Simulation summary

Compound  System  Functional  CBM depth below vacuum [eV]
yttrium(III) phosphate  slab cut parallel to the (100) plane, ~10 Å thick, outermost O replaced by S  DFT (LDA)  2.7